First-principles data

[HSE] K2HfH6 in P-62m: hole mass (harmonic mean over directions) = 2.209 m_e
[PET-MAD-S 1.6 (machine-learned potential)] LaAuS₂(001) in Pmma, d_slab = 5.8 Å: surface energy = 0.31 J/m2
[optB88-vdW] Rb₅KAsBi in P3m1 (remark: doubtful: it includes the strain energy of another functional's geometry): energy of mixing from K6AsBi and Rb6AsBi in the P-6m2 structure = 6.913 meV/atom
[r²SCAN] ilmenite-type ZnGeO3 in R-3, Mn substituting for Ge, 1 in 8: substitution energy = -0.68 eV
[SCAN+rVV10] Y₂PtAg(110) in P4/mmm, d_slab = 5.0 Å (remark: doubtful: it includes the strain energy of another functional's geometry): surface energy = 1.20 J/m2
[r2SCAN+rVV10] hexagonal molybdenum ditelluride, substitutional Ti impurity at the Mo site, sublattice concentration 1/8: substitution energy = -0.62 eV
[HISS] 2H-niobium disulfide in P6₃/mmc, substitutional Se impurity at the S site, sublattice concentration 1/16 (remark: doubtful: the cells may differ in a second way, such as a distortion that only some of them made, so their differences needn't come from the stated change): density of states within about 0.4 eV of the Fermi level = 0.413 states/eV per atom
[r²SCAN] Mn₃Au₄ in I4/mmm (remark: not the ground state): density of states within about 0.4 eV of the Fermi level = 0.348 states/eV per atom, spin polarisation near the Fermi level = -20.82 %, largest spin moment on one atom = 4.256 μB
[rVV10] ordered PtS₀.₇₅Se₁.₂₅ in Pm, 2D sheet, 1 monolayer: energy of formation = -0.27 eV/atom
[r²SCAN] Ag₅Pb₂O₆ in P-31m, substitutional C impurity at the O site, sublattice concentration 1/12: lattice constant a = 5.950 Å, lattice constant c = 6.431 Å, mean distance from the doped site to its 4 nearest neighbours = 2.167 Å, change in volume per atom = -0.679 %
[GGA-PBEsol] MnCo₃Al₂(101) in P4/mmm, d_slab = 10.7 Å: surface energy = 2.97 J/m2
[HSE] Rb₂NiF₅ in P4/mmm, substitutional Cs impurity at the Rb site, sublattice concentration 1/8 (remark: doubtful: it includes the strain energy of another functional's geometry): substitution energy = 0.06 eV